Formula	Space group	Case	Theory	Remark	Result
HfO2	Pca21	hafnium-site indium, q = 0, S = 1/2, approximately C1 symmetry	PBEsol on HSE06 geometries	a lower, rearranged state exists; the electron may be partly the host's own	total hafnium spin population -0.03 electrons; total indium spin population 0.00 electrons; total oxygen spin population 1.02 electrons
cleavage of the Si–O bond in the borosilicate glass model cluster SiF3-OB(OH)2 by aqueous H3PO4	-	with 3 extra explicit water molecules and 1 M etchant, via an associative route	r2SCAN-D4/SMD//B3LYP-D4	this method missed its lab check	relative Gibbs energy of intermediate 1 (adduct, 25 °C, separated reactants = 0) -6.6 kJ/mol
freestanding (111)-oriented ZrO2 thin film 6 cation layers thick, cut from the ferroelectric orthorhombic Pca2_1 phase	-	polar axis c, with 1 × (OH⁻ added on the positive face and H⁺ added on the negative face), doped with 1 Ge for Zr per 46 Å² cell, dopants in the outermost cation layer at the polarization's negative face	r2SCAN+rVV10	not checked against measurements; includes a lasting rearrangement of the host	dopant solution energy (source: rutile GeO2, sink: monoclinic ZrO2) 0.631 eV per Ge
a-InGaZnO (In:Ga:Zn = 1:2:1)	-	O atom (bonded to 2 Ga and 1 Zn at 1.86 to 2.02 Å), defect-free, melt-quenched sample 7	DFT (r2SCAN)	such values missed their lab check; a learned potential made the glass; the sign means little, as η is near 1	oxygen-17 quadrupolar coupling C_Q 3.58 MHz; asymmetry parameter of the nuclear quadrupole interaction 0.90
amorphous In-Ga oxide (In:Ga = 1:2)	-	Ga atom (bonded to 4 O at 1.83 to 1.89 Å), defect-free, quenched sample 4	DFT (r2SCAN)	such values missed their lab check; a learned potential made the glass	gallium-71 quadrupolar coupling C_Q -18.7 MHz; asymmetry parameter of the nuclear quadrupole interaction 0.84
clean, 2×1-reconstructed (001) face of silicon	-	band of the skeletal bend at C bonded to four Si (mixed with the motion of the slab's own bonds; symmetric Si-C stretch of C bonded to four Si; one mode per cell) at the reacting site after the step Si2H6(g) → Si2H5* + H* (at the two atoms of one dimer (bare Si and bare C)), simulation cell of 2.4 nm²	rev-vdW-DF2	not checked against measurements; the product may have lower forms	absolute IR intensity A per cell (E-field perpendicular to the surface) 0.1 km/mol
rhombohedral perovskite AlLaO3	-	silicon-vacancy pair (Si(Al)–V(La)), charge-state-specific ground-state geometry	DD-r2SCAN	rough, as the host's stress is far from linear; the supercell may bias an open shell's anisotropy; not checked against measurements	strain derivative of the defect formation energy, dE_f/dε, for biaxial tension in the (001) plane, q = -1, E_F at the VBM 157 meV/%; strain sensitivity of the defect formation energy under [100] uniaxial tensile stress, signed minimum over orientations (q = -1, Fermi level at VBM) -13 meV/%; strain coefficient of the formation energy (tension positive) for uniaxial loading along [100] with free lateral relaxation, most positive over orientations, charge -1, Fermi level at E_V 66 meV/%
gas-phase abstraction reaction of IrCl3 with SiCl3 to give IrCl2 and SiCl4	-	-	PBE0-D3(BJ)//ωB97X-D3(BJ)	the same calculation in ωB97M-V missed its lab check on transition metals' reaction enthalpies; strong spin-orbit coupling is left out	enthalpy change from reactants to products at 298 K -200.6 kJ/mol
gas-phase proton-transfer reaction SiH2I2 + (CH3)3CNH2 → SiH2INHC(CH3)3 + HI	-	-	ωB97X-D3(BJ)	-	length of the reacting Si–I bond in the first reactant 2.41 angstrom; MBO(Si–I) for the reacting bond in the first reactant 1.18; Hirshfeld charge q_Si in reactant 1 0.24 e; H–N bond length (reacting bond, second reactant) 1.02 angstrom; MBO(H–N) for the reacting bond in the second reactant 0.99
hydroxylated β-Ga2O3 substrate, (010) face, OH site density 5.8 nm^-2 (terminal) and 5.8 nm^-2 (bridging)	-	reaction O-In(NMe2)2* + H2O → O-In(NMe2)(OH)* + HNMe2 (co-reactant's ligand exchange; following O-H* + In(NMe2)3 → O-In(NMe2)2* + HNMe2; the grafted In is bonded to one O and two OH of the surface), surface supercell of 1.37 nm²	RPBE//r2SCAN+rVV10	not checked against measurements; other bonds change too	overall reaction energy, from separated reactants to separated products -0.35 eV; energy required to desorb the gaseous product 0.05 eV
regular Hf–O bond near the HfO2/Ge(001) interface	-	1.8 Å into the amorphous HfO2 from interface 1, the upper (001) face of Ge against HfO2, total charge 0, reaction: among the atoms of Hf-O + HF, a step that breaks O-Hf, O-Hf, O-Hf, O-Hf, Hf-O and O-H and forms O-Hf and O-H	hybrid DFT (HSE06)	one path at one site in one model; a more direct path may be much lower; not checked against measurements	E_a,fwd 1.81 eV; reverse energy barrier 2.41 eV
Pd(111) with 3.8×10¹⁴ Cl/cm² on its terrace	-	etch step *PdCl + *Cl → PdCl2(g) (the Pd is an adatom, and takes Cl from the terrace), cell area 1.05 nm²	transition-state theory on r2SCAN+rVV10	not checked against measurements; r2SCAN+rVV10's magnetism here may be an artefact; the products lie above the transition state; the saddle may be that of another motion	log10 of the barrier-crossing rate constant in s⁻¹ at 25 °C 11.4; log10 of the barrier-crossing rate constant in s⁻¹ at 250 °C 11.8; log10 of the barrier-crossing rate constant in s⁻¹ at 600 °C 12.0
a-InGaZnO (In:Ga:Zn = 4:1:1)	-	In atom (neighbours O at 2.10, 2.14, 2.32, 2.33 and 2.44 Å; H at 1.85 Å; nearest metal In at 3.15 Å; 1.85 Å from the defect) at an O vacancy holding one H (charge +1; as H on metal; the missing O was bonded to 3 In; nearest metals In at 2.1 Å, In at 2.3 Å, In at 2.5 Å, In at 3.1 Å and In at 3.2 Å)	LAK ΔSCF on r2SCAN geometries	not checked against measurements; a learned potential made the glass; without the cell's charged background, about 0.2 eV higher per unit of positive charge	In 3d chemical shift in binding energy, referenced to the average of all In sites in the defect-free film 0.34 eV
hydroxylated monoclinic ZrO2(-111) surface (4.5 bridging OH/nm²)	-	C atom (bonded to H, O and C, and to O of the surface) of intact adsorbed benzaldehyde, 0.75 nm⁻² coverage	HSE06 ΔSCF on r2SCAN+rVV10 geometries	its lab check passed, but had no case like this; a bond of the surface opens	C 1s BE (vs. E_vac of the adsorbate-free surface, one-point calibration to experiment) 292.74 eV
subsurface interstitial O under the Si-terminated hexagonal MoSi2(10-11) surface	-	the most weakly bound atom of an adsorbed layer of 9.8 O atoms/nm² (7 per cell), with the others left on the surface, most stable site up to 2.15 Å deep	r2SCAN+rVV10 on rescaled rev-vdW-DF2 geometries	the same calculation in rev-vdW-DF2 missed its lab check on pure metals; the layer reconstructs the surface, and other reconstructions may be lower; a whole plane shifted sideways, so it may depend on the slab's size; metastable, as a structure with a displaced host atom lies lower	ΔE relative to on-surface O 1.04 eV
wurtzite AlN	-	boron-hydrogen pair (B(Al)–H(i)), spin-polarized, total moment 1 μB at charge state 0 and 0 μB at charge state -1, not the lowest-energy structure but a metastable one at charge state 0	DD-r2SCAN + one-dimensional multiphonon theory with HSE06 coupling	one charge is never the lowest (negative U); from an extrapolated curve; other routes probably dominate; such values missed their lab check badly, and real capture can be far faster	direct NMP hole capture cross section, 300 K, charge state -1 5.4e-19 cm²
thermal ALD of Mo5Si3 on Si-terminated Mo5Si3(110) from Mo(N(CH3)2)4, then SiHCl3, then H2	-	doses: 10 Pa for 2 s then 100 Pa for 10 s then 100 Pa for 10 s, with 5 s purges	a mean-field microkinetic model on r2SCAN+rVV10//rev-vdW-DF2 (worse than guessing on published processes)	this model missed its lab check; growth from the precursor alone may be false; the model has no sink for the precursor's carbon, so any that stays limits growth; some by-products' volatility is assumed; unlimited, CVD-like growth from an endless supply of gas, off the film's composition, with solid C favoured; the precursor alone deposits more if its residues can form a compound	net Mo loading per cycle at T = 400 °C 33 atoms/nm²; net Si loading per cycle at T = 400 °C 0.96 atoms/nm²
Al(CH3O)(CH3)2 at Al-terminated ZrAl3(110) (D0₂₃ phase)	-	-	RPBE//rev-vdW-DF2	the same calculation in rev-vdW-DF2 missed its lab check on binding energies; some starts fell apart, so it may be short-lived	ΔG_ads (harmonic approximation, 200 °C, 10 Pa) 0.50 eV; ΔG_ads (harmonic approximation, 300 °C, 10 Pa) 0.79 eV; ΔG_ads (harmonic approximation, 400 °C, 10 Pa) 1.08 eV
N2 adsorbed on Mo(110) precovered with 8.9 Cl per nm²	-	1.12 nm² cell	rev-vdW-DF2	-	net charge of the adsorbed species by Bader analysis -0.01 e; ΔΦ_ads -0.01 eV; largest harmonic frequency of the adsorbed species 2349 cm^-1
a-InGaZnO (In:Ga:Zn = 2:1:3)	-	O atom (bonded to 1 In and 3 Zn; 3.30 Å from the defect) at an O vacancy (charge 0; the missing O was bonded to 3 In and 1 Zn; nearest metals Zn at 1.9 Å, In at 1.9 Å, In at 2.1 Å, In at 2.3 Å and Ga at 3.3 Å)	DFT (r2SCAN)	not checked against measurements; a learned potential made the glass; with the core hole its sign may differ	initial-state ΔBE(O 1s) vs. the O mean in the defect-free film -0.06 eV; ΔE_B(O 1s, initial state) with respect to the same site in the defect-free cell 0.01 eV
bare Cu2O(111)	-	C atom (bonded to 3 C and Ru; one of 2 alike) of intact adsorbed Ru(EtCp)2, coverage 0.81 per nm²	r2SCAN on r2SCAN+rVV10 geometries	another termination may be more stable; the surface is metastable, as it has a lower form	ground-state partial charge on C from Bader analysis -0.06 e; range (max − min) of C 1s shifts over like atoms in the initial-state approximation 0.14 eV
a-InGaZnO (In:Ga:Zn = 2:3:1)	-	O atom (bonded to 3 In; 2.82 Å from the defect) at an O vacancy holding one H (charge -1; as H on metal; the missing O was bonded to 2 In, 1 Ga and 1 Zn; nearest metals In at 2.1 Å, Zn at 2.1 Å, Ga at 2.3 Å, In at 2.9 Å and Ga at 3.4 Å)	LAK on r2SCAN geometries	such values missed their lab check; a learned potential made the glass; it may ionize in a larger cell; metals trap two of the electrons, and in HSE06 such forms are almost never as stable as charge +1	oxygen-17 quadrupolar coupling C_Q 5.17 MHz
In–O bond cleavage in the indium silicate cluster model [In(OH)3–OSi(OH)3]⁻ by aqueous HF	-	3 additional explicit water molecules, 1 M etchant, pathway in which the metal first binds the incoming group	r2SCAN-D4/SMD//B3LYP-D4	this method missed its lab check; includes the metal's uptake of water; the metal may hold too few waters; forms with a further bridge, which can be much lower, were left out	relative Gibbs energy of TS1 (In-F formation, 25 °C, separated reactants taken as zero) -25.7 kJ/mol; free energy at 25 °C of the second activated complex (2 hydrogen transfers) relative to the sum of the individual reactant free energies -31.8 kJ/mol; ΔG‡ for In-O bond cleavage via TS3 measured from the separated reactants at 25 °C -24.2 kJ/mol
CH3CH2OH* → CH2CH2OH* + H* on Ru(0001) already carrying 2.9 × 10¹⁴ CH2CHCH2/cm²	-	A = 1.02 nm²	harmonic transition-state theory on r2SCAN+rVV10//rev-vdW-DF2	the same calculation in rev-vdW-DF2 missed its lab check on clean surfaces' barriers	log10 of the forward rate constant in s⁻¹ at 200 °C 4.7; log10 of the forward rate constant in s⁻¹ at 300 °C 5.9; log10 of the forward rate constant in s⁻¹ at 400 °C 6.7; 300 °C reverse rate constant per site at unit coverages, log10(k/s⁻¹) 3.2
hydroxylated hexagonal La2O3(0001), with 10.0 OH per nm²	-	reaction O-AlEt2* + H2O → O-AlEt(OH)* + C2H6 (co-reactant's ligand exchange; following O-H* + AlEt3 → O-AlEt2* + C2H6; the grafted Al is bonded to one O and one OH of the surface), 1.20 nm² cell	ωB97M-V//r2SCAN+rVV10	r2SCAN+rVV10 missed its lab check on barriers; a higher saddle may lie on the way; the barrier may be largely the molecule's release from another site; the saddle covers only a later part of the step	transition-state energy relative to the adsorbed state 1.14 eV; relative energy of the transition state (zero = separated reactants) 0.40 eV
8-formula-unit BaTiO3 perovskite supercell with 6 Pb substituted for Ba	-	one special quasirandom structure, stress-free	r2SCAN+rVV10	not checked against measurements	formation energy relative to 0.25 perovskite BaTiO3 + 0.75 perovskite PbTiO3 14.1 meV per formula unit
GaAlAs2 (P-4m2) with Si on 6.25% of the Ga sites (6.8×10²⁰ cm⁻³)	-	ordered alloy, periodic array of neutral dopants, at the undoped r2SCAN lattice, no spin-orbit coupling	TASK on r2SCAN geometries	not checked against measurements	conduction band edge shift ΔE_c on doping (lowest split level) -0.217 eV; spectral weight of the lowest sublevel of the split CBM 39 %; dopant-induced shift of the second-lowest CBM sublevel -0.084 eV; Bloch spectral weight of the next-to-lowest level of the split CB edge 48 %; dopant-induced energy shift of the third-lowest level arising from conduction-band-edge splitting 0.087 eV; spectral weight of level 3 (third-lowest in energy) of the split conduction band edge 8 %
polar Pca2₁ phase of Hf0.5Zr0.5O2 with 6.25 cat.% Er and compensating vacancies on 1.56% of O sites	-	ε = +2% (biaxial), (001) film, Hf15Zr15Er2O63 SQS supercell, uniform P reversal, oxygen moving across the cation planes via a Pbcm structure	DFT-LDA	not checked against measurements	switching barrier E_b 143.3 meV per formula unit; energy difference between the reversed and initial states at fixed dopant positions 3.5 meV per formula unit; P_s along c (ΔP/2) 67.0 μC/cm²
CH2CHCHN(CH2)CH2* dissociation to CH2NCH2* and CH2CHCH* on the Si-terminated NiSi2(111) surface at a precoverage of 7.8 O nm⁻²	-	A = 1.15 nm²	r2SCAN+rVV10//rev-vdW-DF2	the same calculation in rev-vdW-DF2 missed its lab check on clean surfaces' barriers; the surface itself rearranges; the layer rearranges into a lower form than its reference; an adsorbed state may be short-lived; the layer has a lower arrangement that the search missed; counts from the reactant's rearranged layer; the search may have missed a lower arrangement of the layer; may include a further rebuilding of the surface	activation barrier relative to the adsorbed reactant 1.53 eV
elementary step AlH(CH3)2Cl* → AlH(CH3)Cl* + CH3* over Al/Cu-terminated CuAl2(101) (θ phase)	-	-	harmonic transition-state theory on RPBE//rev-vdW-DF2	the barrier may be far too high, as the path may not begin at the reactant's lowest pose	300 °C reverse rate constant per site at unit coverages, log10(k/s⁻¹) 4.5
aqueous-phase rupture of the Si–O linkage by HF in hafnium silicate modeled as the cluster SiF3-OHf(OH)3	-	with 3 extra explicit water molecules and 1 M etchant, via an associative route	ωB97M-V/SMD//B3LYP-D4	this method missed its lab check; includes the metal's uptake of water; the metal may hold too few waters; forms with a further bridge, which can be much lower, were left out	relative Gibbs energy of intermediate 3 (adduct, 25 °C, separated reactants = 0) -64.6 kJ/mol; Gibbs free energy of the fourth intermediate (adduct) relative to the separated reactants at 25 °C -63.0 kJ/mol; Gibbs energy change from the separated reactants to the fifth transition state (Si–O bond rupture) at 25 °C -39.2 kJ/mol; G_rel of the product complex (25 °C, reference: infinitely separated reactants) -58.6 kJ/mol
solid Pt(C8H5F3NO)2 (C8H5F3NO has SMILES [O-]C(=Cc1ccccn1)C(F)(F)F)	-	molecular solid, space group: P-1, formula units per primitive cell: 2	r2SCAN-D4//rev-vdW-DF2	the same calculation in rev-vdW-DF2 missed its lab check on differences between like compounds	latent heat of sublimation at 298 K 138.9 kJ/mol